Calculated properties

Task: estimate the DFT-PBE result for tantalum substituting for titanium (site 2 of 2) in ordered Zr0.25Ti0.75O2 (C222) (16.7% Ta) (remark: doubtful).
Answer: net spin magnetization integrated over the cell 0.203 μB and maximum site-projected spin moment 0.046 μB

Q: What does DFT-PBE give for the (100) surface of NaNO2 (Imm2) (8.9 Å film)?
A: The electron affinity is 3.16 eV.

Q: What does DFT (r2SCAN) give for an Ag2CuSn(010) slab (P2_1/m) (7.0 Å film) (remark: doubtful: it includes the strain energy of another functional's geometry)?
A: The surface energy σ is 0.83 J m⁻².

Task: estimate the SevenNet-l3i5 (machine-learned potential) result for a neutral lithium monovacancy in ferroelectric LN (40-atom cell, from the pure elements).
Answer: energy of formation 4.72 eV

Task: estimate the DFT-PBE result for indium substituting for tin in SnGe5 (P3m1) (1 in 4).
Answer: lattice parameter a 4.170 Å, unit-cell edge length c 10.31 Å, average distance from the dopant site to its 4 nearest neighbors 2.616 Å and atomic volume change ΔΩ/Ω_0 -0.271 %

Task: estimate the hybrid DFT (HSE06) result for a neutral W vacancy in WMoS4 (R3m) (24-atom cell).
Answer: maximum site-projected spin moment 0.000 μB

Q: What does DFT-PBE give for a PbSnO2(11-20) slab (R3m) (5.7 Å film)?
A: The VBM depth below vacuum is 4.32 eV.

Q: What does PET-OMAD-S+D3(BJ) (machine-learned potential) give for an ordered In0.4Ga0.6P(11-20) slab (R3m) (7.9 Å film)?
A: The surface energy σ is 1.01 J m⁻².

Task: estimate the DFT-PBE result for K5Ca2P3 (I4/mmm).
Answer: C33 38.21 GPa, C44 11.95 GPa, VRH Poisson's ratio 0.240, polycrystalline longitudinal elastic wave velocity v_l 4.617 km s⁻¹, S-wave velocity of the polycrystalline material 2.701 km s⁻¹ and Debye temperature from elastic constants 281.2 K

Task: estimate the DFT-PBEsol result for Co3V2Si4 (P-3m1).
Answer: lattice parameter a 3.742 Å and unit-cell edge length c 9.607 Å

Q: What does RPBE give for ordered Zn0.5Hg0.5Te (P-4m2)?
A: The bulk elastic modulus is 37 GPa.

Q: What does HSE03 give for ordered W0.75Mo0.25SO (Cm)?
A: The calculated VBM–CBM gap is 1.16 eV.